DFT results

## Hg₂MgS₃ [No. 9], +2.4% strain applied along the [010] axis
HSE results
longest S bond length in the first coordination shell: 2.573 Å
mean transverse normal strain: -0.843 %

## ScInCS [P2/m], +1% uniaxial strain along [001]
r²SCAN results
longest S bond length in the first coordination shell: 2.824 Å
mean transverse normal strain: -0.258 %

## Mo₃WS₆Se₂ [No. 44]
r2SCAN+D3(BJ) results
longest S bond length in the first coordination shell: 2.409 Å

## Ag4SnSiS6 [Cm], +3% shear strain between [100] and [010]
HSE results
remark: doubtful: the result may have an error that comes from the set-up or the analysis
longest S bond length in the first coordination shell: 2.609 Å